Compound; Space group; Case; Method; Remark; Result; experimental value
α-GeTe; R3m; temperature: 300; HSE06; -; component of the lattice thermal conductivity tensor along c at 300 K (DFT-HSE06, BTE) 2.75 W/(m·K); thermal conductivity 2.04 W/(m K) (lattice part)
Ti4TaB4N3; P-3m1; (01-13) surface; PBEsol; -; E_surf 2.3 J m-2; -
HfBeGa2; P4/mmm; (111) surface; PBEsol; -; E_surf 1.6 J m-2; -
orthorhombic BaNi2P4; -; -; r2SCAN; -; volume per atom 18 Å³/atom; -
Ge2La5Pb2; Cmce; -; r2SCAN; the magnetic order is undecided; "maximum local magnetic moment 0.16 Bohr magnetons; magnetic polarization J 0.04 T; absolute DOS spin polarization at EF 47 %"; -
Ba3NbO6; P1; -; r²SCAN, with HSE06's ε∞; -; low-frequency dielectric constant 22; -
PbPo2Sn2Te(0 0 1) surface; I4/mmm; -; r²SCAN+rVV10; -; ionization energy 4.2 eV; -
Pt2B; P42/mnm; (110) surface; r2SCAN; -; E_surf 1.3 J m-2; -
Ge2O6Pb; P321; -; r2SCAN; -; "shear modulus μ 98 GPa; Young's modulus 253 GPa"; -
Al2As4MgSn; I-4; -; r²SCAN+rVV10; -; E_form -0.5 eV/atom; -
NiRe3; P63/mmc; -; r2SCAN; -; E_form -0.1 eV/atom; -
Ni5Cu4Be4Ge; P4/mmm; -; r2SCAN; -; E_form -0.2 eV/atom; -
monoclinic NbO4Y; -; -; HSEsol; -; "high-frequency dielectric constant ε∞ 4.31; min. optical phonon freq. (Γ point) 142 cm⁻¹; ω_max(Γ) with LO–TO splitting 872 cm⁻¹; static birefringence 1.67; lowest polar transverse optical phonon frequency ωTO 170 cm⁻¹"; -
Al2N4TiZn; Pmn21; -; r2SCAN; -; low-frequency dielectric constant 11; -
Ag2ZnGa; Pmm2; -; r²SCAN+rVV10; -; bulk modulus 101 GPa; -
CaO4Sb2; P42/mbc; -; Meep, on r²SCAN with the gap of HSE06; -; "extinction ratio of the wire grid at 193 nm 21.4 dB; WGP transmission T (λ = 193 nm) 35 %"; -
YAg3Se3; P1; -; r²SCAN+rVV10; -; calculated energy band gap 1.1 eV; -
Al6LiMg; Fm-3m; spin-orbit: if heavy; isotropic Eliashberg theory in r²SCAN; -; r2SCAN-based isotropic Migdal–Eliashberg critical temperature corrected for spin-orbit interaction where applicable 1.0 K; -
Al2GeMnO6; R3; -; r²SCAN+U; -; E_form -2.6 eV/atom; -
GaMgN3Si; Cc; -; r2SCAN; -; volume per atom 11 Å³/atom; -
AsSeY2; R-3m; spin-orbit: if heavy; phonons alone in r²SCAN, at 300 K; -; "ρph(300 K) 18.25 μΩ cm; electron λ_mfp (300 K, r2SCAN, any SOC correction applied) 9.6 nm"; -
calcite CCaO3; R-3c; temperature: 300; r2SCAN; -; "r2SCAN Boltzmann-transport lattice thermal conductivity κl along the best-conducting direction at 300 K 2.94 W/(m·K); isotopically pure average lattice thermal conductivity at 300 K (r2SCAN, BTE) 2.80 W/(m·K); Γ_4ph/Γ_total of heat-carrying phonons at 300 K (r2SCAN, BTE) 37.0 %; phonon MFP at 50% of cumulative κL at 300 K from the Boltzmann transport equation with r2SCAN 3.3 nm; r2SCAN phonon thermal conductivity in the a direction at 300 K from Boltzmann transport theory 2.72 W/(m·K); phonon thermal conductivity along b at 300 K from r²SCAN Boltzmann transport calculations 2.72 W/(m·K)"; thermal conductivity 4.64 W/(m K) (in the basal plane, 273 K)
CdSc8Hf3Zr4N16; R3m; -; r2SCAN; -; "minimum plasma frequency over polarization directions 3.95 eV; plasma frequency anisotropy ωp,mid/ωp,max along the principal axes 1; solar absorptance of a flat surface 43 %; luminous transmittance in daylight (10 nm film) 90 %; negative of the ratio of the real to the imaginary part of the permittivity at 633 nm 1.27; reflectivity R(λ = 633 nm) 53 %"; -
WRhPt; Imm2; spin-orbit: if heavy; the Boltzmann equation for a metal (on r²SCAN's electron-phonon coupling, with PBEsol's spin-orbit correction); -; "phonon-limited electrical resistivity at 300 K (r2SCAN, including any spin-orbit correction) 13.39 μΩ cm; electrical resistivity due to phonon scattering at 300 K in the direction of highest conductivity (r²SCAN plus any spin-orbit coupling correction) 7.77 μΩ cm; ratio of worst-direction to best-direction resistivity in r2SCAN, after any SOC correction 4.23; electron λ_mfp (300 K, r2SCAN, any SOC correction applied) 7.7 nm; r2SCAN Drude scattering time τ of electrons at 300 K, including any SOC correction 9.4 fs; electrical resistivity of a square nanowire 8 nm wide at 300 K 11.8 μΩ cm"; -
ScTa3S6; P6322; temperature: 300; r2SCAN; -; r2SCAN BTE lattice thermal conductivity along c at 300 K 8.43 W/(m·K); -
B6ScVZr; P-6m2; -; r2SCAN; -; net magnetization 0.0 μB/atom; -
Rb2Sc(HPO3)2Cl; P-3m1; -; r2SCAN; -; calculated energy band gap 5.1 eV; -
CaCu2O4; I41/a; -; r²SCANh; -; "calculated Eg (direct) 1.94 eV; mass density 5.06 g cm⁻³; formation energy ΔEcp relative to the most competing phases -41 meV atom⁻¹"; -
Ca2O6RhV; P21/c; -; r²SCANh; -; net magnetization 0.0 μB/atom; -
B8V3(1 1 1) surface; Fmmm; -; r2SCAN; -; E_surf 2.7 J m-2; -
CaCuGeLiS4; Pc; -; r2SCAN; -; low-frequency dielectric constant 9; -
Ba8Bi10O27; R-3; -; r2SCAN; -; net magnetization 0.0 μB/atom; -